Calculated properties

compound  case  functional  remark  result
isolated neutral Co–Ta atom pair  lowest electronic state found, head-on collision, vs. center-of-mass energy  scalar-relativistic ωB97M-V  not checked against measurements; lacks spin-orbit coupling, which matters here  closest-approach distance at 1 eV 1.710 Å; closest-approach distance at 3 eV 1.596 Å; closest-approach distance at 10 eV 1.437 Å; closest-approach distance at 30 eV 1.260 Å; closest-approach distance at 100 eV 1.043 Å
isolated neutral S–Y atom pair  lowest electronic state found, head-on collision, vs. center-of-mass energy  scalar-relativistic MP2  not checked against measurements  closest-approach distance at 1 eV 1.724 Å; closest-approach distance at 3 eV 1.670 Å; closest-approach distance at 10 eV 1.536 Å; closest-approach distance at 30 eV 1.323 Å; closest-approach distance at 100 eV 1.044 Å; closest-approach distance at 300 eV 0.783 Å
isolated neutral Mg–Ni atom pair  lowest electronic state found, head-on collision, vs. center-of-mass energy  scalar-relativistic PBE0  not checked against measurements  closest-approach distance at 1000 eV 0.4341 Å; closest-approach distance at 3000 eV 0.2874 Å
isolated neutral Mg–Tc atom pair  lowest electronic state found, head-on collision, vs. center-of-mass energy  scalar-relativistic CCSD(T)  not checked against measurements  closest-approach distance at 1 eV 2.172 Å; closest-approach distance at 3 eV 1.858 Å; closest-approach distance at 10 eV 1.551 Å; closest-approach distance at 30 eV 1.274 Å; closest-approach distance at 1000 eV 0.503 Å; closest-approach distance at 3000 eV 0.3322 Å